Computed values

Compound  Space group  Case  Theory  Remark  a<sub>iso</sub>(²⁷Al) [MHz]  ²⁷Al dipolar hyperfine coupling b (A<sub>∥</sub> = a<sub>iso</sub> + 2b) [MHz]
wurtzite AlN  P63mc  Ca on Al's site next to Zn on Al's site, charge -1, spin 1/2, about Cs symmetry, nucleus: Al with 4 N at 1.87 to 1.90 Å, 4.5 Å from the atom with the most spin, mean of 2 alike  DD-PBE0 on HSE06 geometries  rough, as it's sensitive to the k-mesh; the isotropic part lacks core polarization  2.50  1.25
theta-Al2O3  C2/m  interstitial H next to interstitial H, charge -1, spin 1/2, about C1 symmetry, nucleus: Al with 4 O at 1.76 to 1.83 Å and 1 H at 2.00 Å, 2.0 Å from the atom with the most spin  DD-PBE0 on HSE06 geometries  this charge is never the stable one; the isotropic part lacks core polarization  9.09  7.67